Crystal	System	Theory	Remark	Result
Si–Cl cleavage of SiCl3-Cl by F⁻ (in water)	extra explicit waters: 3, etchant: 1 M, mechanism: associative	PBE0-D3(BJ)/SMD//B3LYP-D4	this method missed its lab check; the change with temperature is unreliable; rough, as its top isn't a saddle	log10 of the per-bond transition state theory rate in s⁻¹ at 80 °C in 1 M etchant 4.6
wet-etch step in which aqueous OH⁻ and N(CH3)4⁺ together break the Si-O bond of the SiO2 model Si(OH)3-OSiH3	extra explicit H2O: 3, etchant: 1 mol/L, preassociated, mechanism: associative	r2SCAN-D4/SMD//B3LYP-D4	this method missed its lab check; the change with temperature is unreliable	decadic logarithm of the Eyring–Polanyi rate per bond in s⁻¹ at 80 °C with the pre-formed etchant complex at 1 mol dm⁻³ 4.8
H3PO4-mediated Si–N bond breaking with H3O⁺ participation in the Si(NHSiH3)3-NH2 cluster model of SiN_x in aqueous media	extra explicit H2O: 3, etchant: 1 mol/L, preassociated, mechanism: associative	ωB97M-V/C-PCM//B3LYP-D4	this method missed its lab check; the change with temperature is unreliable; ωB97M-V's Si-N barriers are far below those from measured etch rates	decadic logarithm of the Eyring–Polanyi rate per bond in s⁻¹ at 80 °C with the pre-formed etchant complex at 1 mol dm⁻³ 11.5; decadic logarithm of the Eyring–Polanyi rate per bond in s⁻¹ at 160 °C with the pre-formed etchant complex at 1 mol dm⁻³ 9.9
aqueous cleavage of the Si-O bond of Si(CH=CH2)(OH)2-OSiH3 (a cluster model of a low-k film or a silane's monolayer) by HF	extra explicit waters: 3, etchant: 1 M, mechanism: associative	r2SCAN-D4/SMD//B3LYP-D4	this method missed its lab check; the change with temperature is unreliable	log10 of the per-bond transition state theory rate in s⁻¹ at 80 °C in 1 M etchant 4.9
the aqueous cleavage of the Ga-O bond of GaF2(H2O)-OGa(OH)2(H2O) (a cluster model of Ga2O3) by H3PO4	3 further explicit waters, etchant at 1 mol/L, a path on which the metal first binds the new group	ωB97M-V/C-PCM//B3LYP-D4	this method missed its lab check; the change with temperature is unreliable; the metal has fewer neighbors than in many solids, so may react far more easily than its film; the metal may hold too few waters; ωB97M-V's barriers on metals are below measured ones; forms with a further bridge, which can be much lower, were left out	log10 of the per-bond transition state theory rate in s⁻¹ at 80 °C in 1 M etchant 4.8; log10 of the per-bond transition state theory rate in s⁻¹ at 160 °C in 1 M etchant 6.2
HF-mediated Si–N bond breaking with H3O⁺ participation in the Si(NH2)2F-NH2 cluster model of SiN_x in aqueous media	extra explicit H2O: 3, etchant: 1 mol/L, preassociated, mechanism: associative	r2SCAN-D4/SMD//B3LYP-D4	this method missed its lab check; the change with temperature is unreliable; a lower path may exist; ωB97M-V's Si-N barriers are far below those from measured etch rates	decadic logarithm of the Eyring–Polanyi rate per bond in s⁻¹ at 80 °C with the pre-formed etchant complex at 1 mol dm⁻³ 5.2
aqueous reaction of water with the GaP model cluster Ga(OH)2(H2O)-PH2 that breaks the Ga–P bond	hydrolysis in pure H₂O, 4 explicit waters in addition to the reactants	r2SCAN-D4/SMD//B3LYP-D4	this method missed its lab check; the change with temperature is unreliable; the metal has fewer neighbors than in many solids, so may react far more easily than its film; the metal may hold too few waters; ωB97M-V's barriers on metals are below measured ones	lg(k/s⁻¹) per bond from Eyring theory in pure H2O at 80 °C 4.0; lg(k/s⁻¹) per bond from Eyring theory in pure H2O at 160 °C 5.2
reaction of OH⁻ with Ge(GeH3)3-H (a germanium cluster model) in water that breaks the Ge–H bond	adduct-free direct pathway, 1 M etchant, 3 added explicit waters	LC-ωPBE-D3(BJ)/SMD//B3LYP-D4	this method missed its lab check; the change with temperature is unreliable; rough, as its top isn't a saddle; ωB97M-V's barriers for Ge and SiGe are far above those from measured etch rates	log10 of the per-bond transition state theory rate in s⁻¹ at 80 °C in 1 M etchant -8.7
Ge–F bond cleavage in Ge(OH)3-F by H2O in aqueous solution	associative mechanism, in pure water, 3 extra water molecules treated explicitly	ωB97M-V/C-PCM//B3LYP-D4	this method missed its lab check; the change with temperature is unreliable	lg(k/s⁻¹) per bond from Eyring theory in pure H2O at 80 °C 5.6; lg(k/s⁻¹) per bond from Eyring theory in pure H2O at 160 °C 5.3
aqueous cleavage of the Ge-O bond of GeH2(GeH3)-OH (a cluster model of germanium) by HF2⁻	extra explicit waters: 3, etchant: 1 M, mechanism: associative	PBE0-D3(BJ)/SMD//B3LYP-D4	this method missed its lab check; the change with temperature is unreliable; rough, as its top isn't a saddle	log10 of the per-bond transition state theory rate in s⁻¹ at 80 °C in 1 M etchant 3.0
the aqueous cleavage of the Zr-N bond of ZrF3-NHZr(OH)3 (a cluster model of the oxidised surface of a nitride of Zr) by water	3 further explicit waters, in pure water, hydrolysis	r2SCAN-D4/SMD//B3LYP-D4	this method missed its lab check; the change with temperature is unreliable; the metal has fewer neighbors than in many solids, so may react far more easily than its film; the metal may hold too few waters; ωB97M-V's barriers on metals are below measured ones; forms with a further bridge, which can be much lower, were left out	lg(k/s⁻¹) per bond from Eyring theory in pure H2O at 80 °C 2.6; lg(k/s⁻¹) per bond from Eyring theory in pure H2O at 160 °C 4.5
the aqueous cleavage of the Si-N bond of Si(OH)3-NHSiH3 (a cluster model of silicon nitride) by water (helped by NH4⁺)	3 further explicit waters, etchant at 1 mol/L, associative path	ωB97M-V/C-PCM//B3LYP-D4	this method missed its lab check; the change with temperature is unreliable; ωB97M-V's Si-N barriers are far below those from measured etch rates	log10 of the per-bond transition state theory rate in s⁻¹ at 80 °C in 1 M etchant 0.0
the aqueous oxidation of the Si-Ge bond of SiH2(OH)-GeH3 (a cluster model of SiGe) by H2O2	3 further explicit waters, etchant at 1 mol/L, multistep oxidation	PBE0-D3(BJ)/SMD//B3LYP-D4	this method missed its lab check; the change with temperature is unreliable; ωB97M-V's barriers for Ge and SiGe are far above those from measured etch rates	log10 of the per-bond transition state theory rate in s⁻¹ at 80 °C in 1 M etchant -0.6
the aqueous oxidation of the Si-Si bond of SiH-Si across the dimer of a nine-atom cage cut from Si(100) and capped with H (a cluster model of silicon) by HO2⁻	3 further explicit waters, etchant at 1 mol/L, multistep oxidation	LC-ωPBE-D3(BJ)/SMD//B3LYP-D4	this method missed its lab check; the change with temperature is unreliable	log10 of the per-bond transition state theory rate in s⁻¹ at 80 °C in 1 M etchant 1.2
the aqueous cleavage of the Si-C bond of SiF3-CH2CH2SiH3 (a cluster model of SiC or SiCO) by water	3 further explicit waters, in pure water, associative path	ωB97M-V/C-PCM//B3LYP-D4	this method missed its lab check; the change with temperature is unreliable	lg(k/s⁻¹) per bond from Eyring theory in pure H2O at 80 °C -11.5; lg(k/s⁻¹) per bond from Eyring theory in pure H2O at 160 °C -8.6
aqueous cleavage of the In-O bond of In(OH)2(H2O)-OSn(OH)3 (a cluster model of an oxide of In, Ga, Zn or Sn, such as IGZO or ITO) by H2O2 (keeping its O-O bond)	3 extra explicit H2O, [etchant] = 1 M, incoming ligand coordinates to the metal first	r2SCAN-D4/SMD//B3LYP-D4	this method missed its lab check; the change with temperature is unreliable; the metal has fewer neighbors than in many solids, so may react far more easily than its film; the metal may hold too few waters; ωB97M-V's barriers on metals are below measured ones; forms with a further bridge, which can be much lower, were left out	log10 of the per-bond transition state theory rate in s⁻¹ at 80 °C in 1 M etchant 7.5